DFT results

compound & symmetry & case & method & substitutional energy [eV] \\
\hline
IrO2 & P42/mnm & Pb substituting for Ir, 1 in 8 & PBEsol & 0.9 \\